| Formula | Symmetry | Theory | Result |
|---|---|---|---|
| Cd2 Mg1 Te4 Zn1 | Cm | MACE-MPA-0+D3(BJ) (machine-learned potential) | formation energy per atom -0.5 eV/atom |
| CuSbCl2I2 | P3m1 | PBE+D3+U | mean atomic volume 29 Å3/atom |